First-principles data

Within PBEsol, marcasite-type ruthenium ditelluride(010) surface (6.4 Å thin film) is found to have a VBM depth below vacuum of 4.8 eV.

rhombohedral As1 Li2 P1 Zn2(112̄0) surface in R3m (6.2 Å thin film) was studied in HSE06, where its VBM depth below vacuum equals 4.6 eV.